Nickel on a lattice site in cubic diamond (C) (charge -2, spin 1, about C3v symmetry, nucleus: Ni with 4 C at 1.77 to 1.78 Å, part of the defect and with the most spin) was studied in PBEsol on HSE06 geometries (remark: transition-metal guests' couplings missed their lab check; the orbital term is left out, and may be large), where its b(⁶¹Ni) (A∥ = a_iso + 2b) equals 24.1 MHz.
Within hybrid DFT (HSE06), a nickel-on-aluminum substitution in corundum (Al₂O₃) (charge -1, spin 1, about C3 symmetry, nucleus: Ni with 6 O at 1.98 to 2.07 Å, part of the defect and with the most spin) (remark: transition-metal guests' couplings missed their lab check; the orbital term is left out, and may be large) is found to have a b(⁶¹Ni) (A∥ = a_iso + 2b) of 2.42 MHz.
Within PBEsol on HSE06 geometries, sulfur on a lattice site adjacent to a nickel interstitial in diamond cubic Si (charge +1, spin 1/2, about C1 symmetry, nucleus: Ni with 1 S at 2.22 Å and 5 Si at 2.28 to 2.57 Å, part of the defect and with the most spin) (remark: transition-metal guests' couplings missed their lab check; the orbital term is left out, and may be large) is found to have a b(⁶¹Ni) (A∥ = a_iso + 2b) of 9.33 MHz.
Within r²SCAN on HSE06 geometries, Ni on Si's site in Si2N2O (space group Cmc21) (charge -1, spin 3/2, about C1 symmetry, nucleus: Ni with 1 O at 1.78 Å and 3 N at 1.87 to 1.88 Å, part of the defect and with the most spin) (remark: transition-metal guests' couplings missed their lab check; the orbital term is left out, and may be large) is found to have a b(⁶¹Ni) (A∥ = a_iso + 2b) of -8.76 MHz.
A nickel-on-hafnium substitution in zircon-type HfSiO₄ (charge 0, spin 1, about C1 symmetry, nucleus: Ni with 6 O at 2.02 to 2.21 Å, part of the defect and with the most spin) was studied in hybrid DFT (HSE06) (remark: transition-metal guests' couplings missed their lab check; the orbital term is left out, and may be large), where its b(⁶¹Ni) (A∥ = a_iso + 2b) equals 3.07 MHz.